DFT results

Within ωB97M-V/C-PCM//B3LYP-D4, the aqueous reaction H2O + Y(OH)2(OYCl2(H2O))(H2O) → YCl2(OH)(H2O) + Y(OH)3(H2O) (undissociated molecules at 1 mol/L in pure water, no explicit solvent) (remark: checked against only a few measurements) is found to have a reaction Gibbs energy Δ$_r$G at 25 °C of 45.8 kJ mol⁻¹.

the aqueous reaction HF + Ge(GeH3)3(SiH2OH) → SiH2F(OH) + GeH(GeH3)3 (undissociated molecules at 1 mol/L in pure water, no explicit solvent) was studied in ωB97M-V/C-PCM//B3LYP-D4 (remark: checked against only a few measurements), where its reaction Gibbs energy Δ$_r$G at 25 °C equals -125.3 kJ mol⁻¹.